Calculated properties

Q: What does ωB97M-V//r²SCAN+rVV10 give for the reaction O-H* + SiH3(NiPr2) → O-SiH2(NiPr2)* + H2 (SiH3(NiPr2) = (diisopropylamino)silane) on amorphous SiO₂ surface bearing 4.1 OH groups per nm² (surface cell area 1.45 nm²) (remark: r2SCAN+rVV10 missed its lab check on barriers; one patch of a glass that a learned potential made; the slab has a lower form)?
A: The E_TS relative to the separated reactants is 0.58 eV.

Q: What does ωB97M-V//r²SCAN+rVV10 give for the reaction O-H* + Hf(MeCp)2Me(OMe) → O-Hf(MeCp)2Me* + MeOH (Hf(MeCp)2Me(OMe) = methoxo(methyl)bis(methylcyclopentadienyl)hafnium) at a full inhibitor layer of acetic acid (bound by AcOH + OH* → C2H3O2* + H2O; 6.7 per nm²), less one molecule per cell, on amorphous HfO₂ surface bearing 6.7 OH groups per nm² (surface cell area 1.19 nm²) (remark: not checked against measurements; a surface atom is drawn up, over an unknown barrier; an unconfirmed saddle; one patch of a glass that a learned potential made)?
A: The E_TS relative to the separated reactants is 0.45 eV, the surface reaction barrier starting from the adsorbed state is 1.33 eV and the change in transition-state energy on inhibition, inhibited minus uninhibited, most favourable site on each surface is 1.19 eV.